DFT results

Q: What does DFT-HSE06 give for V3Al3Si2B2O16 (P1)?
A: The Young's modulus in HSE06 is 348 GPa, the shear modulus in HSE06 is 138 GPa and the bulk modulus is 241 GPa.

Q: What does r2SCAN+rVV10 give for SnHg2Cu2Se5 (Cc)?
A: The volume is 25.1 Å³/atom.